We ran optB88-vdW//r2SCAN+rVV10 on the reaction O-H* + SiH4 → O-SiH3* + H2 on methylated amorphous SiO2 (a model of SiOCH), with 2.8 Si-CH3 and 1.4 OH per nm² (1.45 nm² cell) (remark: r2SCAN+rVV10 missed its lab check on barriers; one patch of a glass that a learned potential made; the slab may have a lower form) and found that its ΔE‡ (from the adsorbed state) is 1.73 eV and its apparent barrier (transition state vs. separated reactants) is 1.31 eV. We ran HSE06-D3(BJ)//r2SCAN+rVV10 on the etch step (*Si)SiCl3 + *Si-Cl → *Si-*Si + SiCl4(g), where the two that stay were already bonded before the step (SiCl4 leaving, with a neighbour's Cl; once the site has reacted with 2 HCl) on Si(111), with one Cl on each top Si atom (1.15 nm² cell) (remark: r2SCAN+rVV10 missed its lab check on barriers; includes the strain of a crowded layer) and found that its activation barrier is 0.45 eV and its reverse reaction barrier with the products still adsorbed is 0.99 eV.